DFT-PBEsol run on Cd4Zn3S6Se [R3m, No. 160], neutral V_{Cd} center (site 1 of 4), 42-atom simulation cell, with respect to the elemental phases finished: formation energy = 3.70 eV
MACE-MPA-0+D3(BJ) (machine-learned potential) run on InGa5P3As3 [Pmm2], neutral Ga vacancy (next to 3 As and 1 P), 24-atom cell, from the pure elements finished: formation energy = 2.76 eV